Calculated properties

## clean InP(110), surface P atom (bonded to H and 3 In; 0.4 Å below the adsorbate-free surface's top heavy atom) beside reacted HCl (split into Cl (on In) and H (on P)), surface coverage 0.68 nm⁻²
r2SCAN on r2SCAN+rVV10 geometries results
remark: other products may be lower
Bader charge of P (ground state): -0.19 e
Bader charge of P (with the core hole, counting its charge): -0.58 e